DFT results

With HSE06, we obtain for scheelite-type strontium molybdate a theoretical VBM–CBM gap of 5.2 eV. Calculations on AgReO4 (silver perrhenate) (I4_1/a, tetragonal) with DD-r2SCANH with spin-orbit coupling yield a theoretical VBM–CBM gap of 4.0 eV. With r2SCAN+U, we obtain for TaVO4 (I41md) a theoretical VBM–CBM gap of 1.3 eV. Calculations on CoSeCl (C2/m) with HSE06 yield a theoretical VBM–CBM gap of 2.1 eV.